Computed values

At the r2SCAN level, HfRbF5 (Pnma) shows a density of 4.85 g/cm3 and a cohesive energy of the solid of 5.49 eV atom⁻¹.
At the r2SCAN+rVV10 level, In2MgTe3 (Cmcm) shows a density of 5.59 g/cm3, an E_hull (compound itself excluded from the hull) of 115 meV/atom and a cohesive energy of the solid of 2.96 eV atom⁻¹.
In the lab, MoB (phase not stated) shows a density of 8.65 g/cm³ (293 K). At the r2SCAN level, MoB (Pnma) shows a density of 8.58 g/cm3, an E_hull (compound itself excluded from the hull) of 42 meV/atom, a cohesive energy of the solid of 6.39 eV atom⁻¹ and a DOS at EF of 0.52 per eV per atom.
At the r2SCAN level, VCaLiO4 (Cmcm) shows a density of 3.06 g/cm3 and a cohesive energy of the solid of 5.61 eV atom⁻¹.
At the r2SCAN+rVV10 level, Y3Ag2Hg3 (P-62m) shows a density of 9.56 g/cm3, an E_hull (compound itself excluded from the hull) of 60 meV/atom, a cohesive energy of the solid of 3.12 eV atom⁻¹ and a DOS at EF of 0.79 per eV per atom.
At the r2SCAN+rVV10 level, LiKO (Cmce) shows a density of 2.41 g/cm3, an E_hull (compound itself excluded from the hull) of 7 meV/atom and a cohesive energy of the solid of 3.40 eV atom⁻¹.
When ZnSiP2 (I-42d) is measured, the density is 3.39 g/cm³ (X-ray). At the r2SCAN level, chalcopyrite-type ZnSiP2 shows a density of 3.41 g/cm3, an E_hull (compound itself excluded from the hull) of -156 meV/atom and a cohesive energy of the solid of 3.63 eV atom⁻¹.
According to r2SCAN+rVV10, SnRa3Se3S (Cmc21) has a density of 6.49 g/cm3, an E_hull (compound itself excluded from the hull) of -1 meV/atom and a cohesive energy of the solid of 4.30 eV atom⁻¹.
At the r2SCAN level, Ga2In2RbP2 (Immm) shows a density of 4.46 g/cm3, an E_hull (compound itself excluded from the hull) of 154 meV/atom, a cohesive energy of the solid of 2.84 eV atom⁻¹ and a DOS at EF of 0.30 per eV per atom.
At the r2SCAN+rVV10 level, Rb2ZrSnTe4 (C2/c) shows a density of 4.61 g/cm3 and a cohesive energy of the solid of 3.58 eV atom⁻¹.
According to r2SCAN, Ga2Sr2S (R-3m) has a density of 4.35 g/cm3, an E_hull (compound itself excluded from the hull) of 31 meV/atom, a cohesive energy of the solid of 3.76 eV atom⁻¹ and a DOS at EF of 0.27 per eV per atom.
At the r2SCAN+rVV10 level, Hg2AsCl (Pmma) shows a density of 7.35 g/cm3 and a cohesive energy of the solid of 1.81 eV atom⁻¹.
At the r2SCAN+rVV10 level, ordered In0.5Ga0.5Se (P63mc) shows a density of 5.30 g/cm3, an E_hull (compound itself excluded from the hull) of 29 meV/atom and a cohesive energy of the solid of 3.41 eV atom⁻¹.
At the r2SCAN+rVV10 level, cubic SnCs2Br6 shows a density of 4.58 g/cm3, an E_hull (compound itself excluded from the hull) of -88 meV/atom and a cohesive energy of the solid of 3.01 eV atom⁻¹.
According to PBEsol, Na5Si(PO4)3 (R-3) has a density of 2.92 g/cm3.
According to rev-vdW-DF2, CNOF5 (Pm) has a density of 1.93 g/cm3 and an E_hull (compound itself excluded from the hull) of 12 meV/atom.
At the r2SCAN level, AlTc3MoB4 (Pmm2) shows a density of 8.23 g/cm3, an E_hull (compound itself excluded from the hull) of 31 meV/atom, a cohesive energy of the solid of 6.32 eV atom⁻¹ and a DOS at EF of 0.40 per eV per atom.
At the r2SCAN+rVV10 level, ordered RbBr0.5Cl0.5 (P21/m) shows a density of 3.47 g/cm3 and a cohesive energy of the solid of 3.22 eV atom⁻¹.
According to r2SCAN+rVV10, BaAu2S2 (I41/amd) has a density of 7.52 g/cm3, an E_hull (compound itself excluded from the hull) of -38 meV/atom and a cohesive energy of the solid of 4.27 eV atom⁻¹.
According to r2SCAN, PdCs2Cl2F4 (I4/mmm) has a density of 4.22 g/cm3, an E_hull (compound itself excluded from the hull) of 21 meV/atom and a cohesive energy of the solid of 3.32 eV atom⁻¹.
At the r2SCAN+rVV10 level, RbB2F7 (P1) shows a density of 2.76 g/cm3, an E_hull (compound itself excluded from the hull) of 9 meV/atom and a cohesive energy of the solid of 5.13 eV atom⁻¹.
At the r2SCAN level, AuCu3-type Tl3Tb shows a density of 12.13 g/cm3, an E_hull (compound itself excluded from the hull) of -25 meV/atom and a DOS at EF of 0.47 per eV per atom.
At the r2SCAN level, WSm2SiO8 (I-4) shows a density of 7.23 g/cm3 and an E_hull (compound itself excluded from the hull) of 6 meV/atom.
At the r2SCAN level, Rb2PtH3Br3 (P31m) shows a density of 4.50 g/cm3, an E_hull (compound itself excluded from the hull) of 8 meV/atom and a cohesive energy of the solid of 2.97 eV atom⁻¹.